First-principles data

tetragonal Ta3B2 [P4/mbm], Sb at the Ta position (Sb_{Ta}) (12-fold site), substituted fraction x = 1/18
functional: r²SCAN+rVV10
ΔE_sub: 3.15 eV

fergusonite YNbO4 [C2/c], Lu substituting for Y, 1 in 4
functional: LDA
remark: doubtful: it includes the strain energy of another functional's geometry
ΔE_sub: 0.39 eV

rhombohedral Hf4ZrC4N [R3m], Ti at the Zr position (Ti_{Zr}), substituted fraction x = 1/4
functional: r²SCAN
ΔE_sub: 0.49 eV

tetragonal MgSc2Ni [P4/mmm], Zn at the Mg position (Zn_{Mg}), substituted fraction x = 1/8
functional: SevenNet-0 (machine-learned potential)
ΔE_sub: -0.35 eV